Simulation summary

clean (100)-oriented TiN surface, full inhibitor layer of (dimethylamino)dimethyl(octyl)silane (bound by SiMe2(nOct)(NMe2) → SiC12H28N* + ½ H2), inhibitor coverage 1.1 nm⁻² (molecules), 1.78 nm² cell by r²SCAN+rVV10 (remark: this layer may not form) -> average carbon–titanium distance for the bonds that attach the adsorbate to the surface 2.25 Å, average nitrogen–titanium distance for the bonds that attach the adsorbate to the surface 2.41 Å, mean q_B of the largest adsorbed fragment of each molecule -0.64 e, change in cell dipole moment relative to the uninhibited surface, positive with the positive end outward 0.29 e Å